crystal; symmetry; functional; density [g/cm³]; energy above competing phases [meV/atom]; cohesive energy [eV/atom]; states at Fermi level [per eV per atom]
GaZnLa; P63mc, #186; r2SCAN; 6.56; -19; 3.37; 0.08